Calculated properties

r²SCAN+rVV10 gives the etch step *Ga + *OH + HBr(g) → *Ga-Br + H2O(g) (HBr turning OH into H2O) on GaN(10-10) with each topmost Ga capped by one OH and each topmost N by one H (periodic slab with a lateral area of 0.99 nm²) a length of the new Ga-Br bond in the product of 2.35 Å.